First-principles data

formula	space group	case	theory	remark	result
rock salt KBr	-	Br diffusion via vacancies, 1+ charge state	RPA+ on HSE06's orbitals	-	migration barrier (one hop, over the shortest distance, 4.67 Å) 0.72 eV
CePtAl2	No. 63	(001) slab, outermost layer Al, subsurface CePt	r2SCAN	-	moment within spheres of topmost atoms (Ce) 1.07 μB
Nd2Zn6Ge3	No. 189	(10-10) slab, outermost layer Ge, subsurface Nd	r2SCAN	-	surface energy 1.1 J/m2
ordered Mg0.5Zn0.5Se	No. 26	Se_i	r²SCAN+rVV10 with HSE06 band edges	further charges may be stable	transition level above valence band (0/-2) 2.72 eV; transition level below conduction band (0/-2) 0.28 eV
ternary skutterudite Rh2Ge3Se3	No. 148	electron self-trapping	r2SCAN	no self-trapped carrier was found	trapping energy 0.00 eV
Sr6Co(CN2)2N3	No. 18	(110) slab, outermost layer Sr, subsurface N, from the bulk band edges	r2SCAN	The ionisation energy lies outside the usual range, so it may be wrong	electron affinity 0.7 eV
TiSnO4	No. 8	N_O, site at 0.79 0 0.45, multiplicity 2, Wyckoff letter a	r²SCAN with HSE06 band edges	-	zero phonon line (electron capture at charge 0) 1.90 eV; relaxation energy (electron capture at charge 0) 1.21 eV; mean phonon energy (electron capture at charge 0) 56 meV; lower bound on the Huang Rhys factor (electron capture at charge 0) 21.7; classical barrier to nonradiative capture (electron capture at charge 0) 0.10 eV; emission peak if radiative (electron capture at charge 0) 0.69 eV
Ca2Nb2O7	No. 4	-	r2SCAN	-	nearest neighbours (Nb–O) 1.80 Å; nearest neighbours (Ca–O) 2.30 Å